Computed values

- Si vacancy with added H near the interface of nitrided SiO2 on 4H-SiC(11-20), 2.2 Å from interface 1, 4H-SiC side: HSE06 (remark: one site in one model; the passivant doesn't stay bonded at the defect; the defect moves or rebonds away from this site; includes a wider rearrangement of the stack; its rebonding leaves an atom further out short of a bond; its depth differs with its charge; this method missed its lab check) transition level above valence band of 4H-SiC (+3/+2) 0.84 eV
- silicon vacancy close to the interface between an Al2O3 overlayer and 4H-SiC(0001), 5.9 Å into 4H-SiC from interface 1 (Si face, (0001), 4H-SiC/Al2O3), site bonded to 4 C: HSE06 (remark: one site in one model; one charge is only metastable; this method missed its lab check) transition level above valence band of 4H-SiC (-3/-4) 3.16 eV, transition level below conduction band of 4H-SiC (-3/-4) -0.03 eV, transition level above valence band of amorphous Al2O3 (-3/-4) 4.66 eV, transition level below conduction band of amorphous Al2O3 (-3/-4) 0.78 eV